DFT results

## NbVI6 [P-31m]
LDA results
total magnetic moment per atom: 0.35 Bohr magnetons per atom

## trirutile-type TiLi$_2$F$_6$, at 6 GPa
PBEsol results
static ε$_r$: 7.5